Mg2V4O9 (space group C2/c); r2SCAN+U; net magnetic moment μ 0.40 μ_B/atom
MnSbS2 (space group P2/c); r²SCAN; net magnetic moment μ 0.00 μ_B/atom